CeIrAl [Pnma] by r²SCAN => principal component of the electric field gradient at the aluminum site -1.32 ×10²¹ V/m², Al quadrupolar asymmetry parameter η$_{Q}$ 0.12, abs(C$_{Q}$) for Al 4.69 MHz, highest NQR transition frequency for Al 1.40 MHz
FeCaCs$_{2}$I$_{6}$ [C2/m] by HSE06 => max abs(m) in Fe atomic spheres 3.67 μ_B
Cu$_{2}$Pt$_{5}$W [I4/mmm] by r²SCAN => occupation n_5d per W atom 4.8, centroid of the occupied W 5d PDOS (E$_{F}$ = 0) -4.00 eV, occupation n_5d per Pt atom 9.0, centroid of the occupied Pt 5d PDOS (E$_{F}$ = 0) -3.91 eV, occupation n_3d per Cu atom 9.7, centroid of the occupied Cu 3d PDOS (E$_{F}$ = 0) -2.48 eV
Fe$_{3}$LiCl$_{9}$ [Cc] by r2SCAN+U+rVV10 => occupation n_3d per Fe atom 6.0, barycentre of the filled part of the Fe 3d band referenced to the valence band edge E$_{v}$ -5.33 eV, occupation n_3p per Cl atom 5.5, barycentre of the filled part of the Cl 3p band referenced to the valence band edge E$_{v}$ -2.55 eV
NbRb$_{2}$I$_{2}$Cl$_{4}$ [Fmmm] by r2SCAN+rVV10 => magnetic ordering temperature in the mean-field approximation 23 K, Curie–Weiss θ -22 K, magnon bandwidth 12 meV, maximum magnon propagation speed 9.7 km s⁻¹, min. magnon speed 1.2 km s⁻¹
Pd$_{4}$TiHf$_{2}$P$_{4}$ [Pm] by r²SCAN (remark: metallic, and in good metals electrons carry most of the heat) => B/G 2.25, longitudinal sound velocity v$_{L}$ 5.25 km s⁻¹, shear sound velocity 2.77 km s⁻¹, average sound velocity 3.10 km s⁻¹, Debye temperature 366 K, theoretical minimum κ$_{L}$ 0.94 W/mK
ZnPdCe [Pnma] by r²SCAN => formation energy from the elements -0.68 eV/atom
Rb2K2ZnP2 [R-3m] by r2SCAN+rVV10 => energy separation between the two highest valence bands 0.13 eV